Simulation summary

complex of one oxygen vacancy and 2 chlorine atoms near the a-Al2O3/a-InGaZnO4 interface, distance from interface 1 into the amorphous InGaZnO4: 0.2 Å | DFT-HSE06 (remark: one site in one model; a lower structure may be missing; not checked against measurements) | passivation reaction energy referenced to Cl2 molecules, with the Fermi level at mid-gap of amorphous InGaZnO4 (negative = exothermic) 0.59 eV | ΔE_rxn for passivation from 2 HCl releasing H2 (exothermic negative), at mid-gap E_F of amorphous InGaZnO4 2.55 eV
Si dangling bond (backed by two Ge and one Si) with added Cl near the interface of HfO2/SiO2 on Si0.75Ge0.25(001) strained to Si, Si0.75Ge0.25 side of interface 4, the lower (001) face of Si0.75Ge0.25 against SiO2, 0.6 Å in | DFT-HSE06 (remark: one site in one model; the site was built around H, so may be tight; a lower structure may be missing; not checked against measurements) | defect passivation energy with a reservoir of Cl2 molecules and a mid-gap Fermi level in Si0.75Ge0.25 (negative for an exothermic reaction) -1.73 eV | passivation reaction energy (negative if exothermic) from HCl, releasing 1/2 H2 (Fermi level at mid-gap of Si0.75Ge0.25) -0.75 eV
Si dangling bond with three O neighbors and an added Cl atom near the polar 4H-SiC/SiO2 interface, d = 4.6 Å into a-SiO2 from interface 1, 4H-SiC(0001) Si face / a-SiO2 | DFT-r2SCAN (remark: one site in one model; the site was built around H, so may be tight; a lower structure may be missing; not checked against measurements) | ΔE_pass (molecular Cl2 reference, E_F at 4H-SiC midgap, negative if exothermic) -3.29 eV | passivation reaction energy (negative if exothermic) from HCl, releasing 1/2 H2 (Fermi level at mid-gap of 4H-SiC) -2.32 eV
V_O–Cl complex near the a-Al2O3/bixbyite In2O3(001) interface, distance from interface 1 into the amorphous Al2O3: 1.2 Å | DFT-r2SCAN (remark: one site in one model; a lower structure may be missing; not checked against measurements) | passivation reaction energy with respect to Cl2 molecules, with the Fermi level at midgap of bixbyite In2O3 (negative = exothermic) -1.23 eV | passivation reaction energy (negative if exothermic) from HCl, releasing 1/2 H2 (Fermi level at mid-gap of bixbyite In2O3) -0.26 eV